Computed values

interstitial Zn near the a-SiO₂/a-InGaZnO₄ interface (model 2) (0.7 Å from interface 1 in a-SiO₂, bonded to 4 O for q = +2 and to 4 O for q = 0) was studied in HISS (remark: one site in one model; one charge is only metastable; includes a wider rearrangement of the stack; the same calculation in HSE06 missed its lab check), where its +2/+1 CTL referenced to the VBM of amorphous InGaZnO₄ equals 4.05 eV.